DFT results

tetragonal Ru-Ir-Ni-Al compound Ru3Ir2NiAl2 (110) (P4/mmm, #123), 7.7 Å film by r2SCAN+rVV10 => surface energy γ 3.0 J/m2